crystal, symmetry, method, result
Dy4Si3S12, P21/c, r²SCAN, ⟨q_Bader⟩(Dy) 2.00 e; ⟨q_Bader⟩(Si) 2.73 e; ⟨q_Bader⟩(S) -1.35 e
Ba5Mg3, P4/mmm, r²SCAN, modulus of rigidity (G) 9.0 GPa; modulus of elasticity 21.8 GPa; Poisson ratio (ν) 0.22; density 3.23 g cm⁻³; bulk modulus 12.7 GPa; universal anisotropy index A^U 0.34